Calculated properties

- gaseous HfCl2Br2, name: dibromodichlorohafnium: CCSD(T)//ωB97X-D3(BJ) (remark: not checked against measurements) vertical ionisation energy (VIE) 11.10 eV, adiabatic ionization potential 10.65 eV, vertical electron affinity 0.62 eV, electron affinity E(optimized neutral) − E(optimized anion) 1.22 eV, VDE of the anion 2.18 eV
- slab model of the tetragonal ZrO$_{2}$ (100) surface (P42/nmc, free-standing, 8 cation layers), orientation given for a 3.6 × 3.6 × 5.2 Å bulk cell, uncapped film at its equilibrium in-plane lattice constants, areas referred to the as-cut film: HSE06 on r2SCAN+rVV10 geometries (remark: not checked against measurements) total energy of the corresponding bulk phase relative to the bulk m-phase (P21/c) 95.3 meV per cation
- layer-ordered wurtzite AlN with Sc on 41.7% of cation sites, all in every second (0001) cation layer, fully relaxed Al$_{28}$Sc$_{20}$N$_{48}$ supercell, single-domain: HSE06 stiffness tensor element c$_{11}$ 297 GPa, stiffness tensor element c$_{12}$ 131 GPa, stiffness tensor element c$_{13}$ 132 GPa, stiffness tensor element c$_{33}$ 216 GPa, stiffness tensor element c$_{44}$ 84 GPa
- Ru(0001), with a full layer of H in fcc hollows, C atom (bonded to 3 H and N; one of 2 alike) of intact adsorbed 1,3-dimethylimidazol-2-ylidene, coverage 0.99 per nm²: r2SCAN ΔSCF on r2SCAN+rVV10 geometries (remark: its lab check passed, but had no case like this; at best metastable, as a reacted form is lower; the hole is probably overscreened in this small cell) C 1s BE (vs. E$_{F}$, one-point calibration to experiment) 286.21 eV
- Li2Tl (Cmcm), r2SCAN structure, axes a < c < b: r2SCAN Sharvin conductance per unit area through the (111) plane 0.539 ×10¹⁵ S/m²
- luberoite (Pt$_{5}$Se$_{4}$), at the r2SCAN equilibrium geometry, lattice constants ordered b < a < c: LAK + Boltzmann transport with a constant mean free path (remark: the same calculation in r2SCAN missed its lab check) ordinary Hall effect (OHE) coefficient averaged over orientations at 295 K (weak field, negative for electrons) 2.23 ×10⁻¹⁰ m³/C
- α-quartz silica (P3$_{2}$21, No. 154), nearest-neighbor Ge$_{\mathrm{Si}}$–C$_{\mathrm{Si}}$ pair, charge 0, atom: C with 4 O at 1.39 to 1.41 Å, part of the defect: HSE06 ΔSCF on r2SCAN geometries (remark: such values missed their lab check) C 1s core-level shift with respect to C_Si in the 0 charge state -0.18 eV
- gas-phase electron-impact dissociative ionization e + SF$_{2}$Cl → SFCl⁺ + F + 2e: PBE0-D3(BJ)//ωB97X-D3(BJ) (remark: not checked against measurements) thermochemical threshold E$_{th}$(0 K) 11.79 eV
- CH3N(C)CH2CH2NC adsorbed on Al/Co-terminated CoAl(110): rev-vdW-DF2 (remark: this method missed its lab check) ΔE$_{f}$ (vs. CH$_{4}$(g), NH$_{3}$(g), H$_{2}$(g)) 4.86 eV
- TaC (Fm-3m), Au on C's site: PBEsol on r2SCAN geometries (remark: not checked against measurements) dissolution energy of Au with bulk Au and diamond as reference states 5.34 eV
- monoclinic Ga2O3, substitutional technetium impurity at the gallium site, at the Ga site with 6 O neighbors (average distance 2.00 Å), spin moment 3 μB in the +1 charge state and 2 μB in the 0 charge state: r2SCAN (remark: such values missed their lab check) Franck–Condon shift d$_{FC}$ in charge state +1, from the geometry of charge state 0 0.78 eV, Huang–Rhys factor S for relaxation in charge state +1 from the geometry of charge state 0 14, effective phonon energy at charge +1, +1/0 configuration coordinate 48 meV, effective phonon energy at charge 0, +1/0 configuration coordinate 46 meV
- B4 zinc oxide, nearest-neighbor V$_{\mathrm{Zn}}$–Ga$_{\mathrm{Zn}}$ pair, charge +1, spin 1, about Cs symmetry, nucleus: Zn with 4 O at 1.93 to 2.01 Å, 2.01 Å from the atom with the most spin, mean of 2 alike: HSE06 zinc-67 nuclear quadrupole coupling constant (NQCC) 17.6 MHz, nuclear quadrupole coupling asymmetry η 0.08, Voronoi spin population of the atom 0.007 electrons, s contribution to the site's PAW-sphere spin magnetisation -0.004 electrons, atomic p spin population ρ$_{p}$ (PAW sphere) -0.006 electrons, N$_{d}$↑ − N$_{d}$↓ in the atom's PAW sphere 0.018 electrons